## Ga2O3 (amorphous), Ga atom (neighbours O at 1.85, 1.85, 1.87 and 1.88 Å; nearest metal Ga at 3.09 Å; 4.12 Å from the defect) at an O vacancy (charge +1; the missing O was bonded to 3 Ga; nearest metals Ga at 1.8 Å, Ga at 2.1 Å, Ga at 3.0 Å, Ga at 3.2 Å and Ga at 3.3 Å)
LAK on r²SCAN geometries results
remark: a learned potential made the glass; this form is never the stable one in HSE06
s-projected atomic spin population (PAW sphere): 0.002 electrons
p-projected spin density integrated over the atomic PAW sphere: 0.002 electrons
d spin density integrated over the atom's PAW sphere: 0.001 electrons

## Mg/O co-substituted wurtzite AlN (8.33% of cation sites Mg, 8.33% of anion sites O), 0 GPa, one Al44Mg4N44O4 quasirandom supercell, spatially uniform +P to −P switching through P6_3/mmc
r2SCAN results
remark: the same calculation in r2SCAN+rVV10 missed its lab check; real films switch at far lower fields
theoretical intrinsic coercivity from the steepest slope of the polarization-reversal path, forward: 27.7 MV/cm
backward intrinsic coercive field (maximum-slope estimate from the switching path): 27.8 MV/cm